{"compound": "Sc4Zn3Ga", "space_group": "R-3m", "method": "r2SCAN", "computed band-gap energy [eV]": 0.00}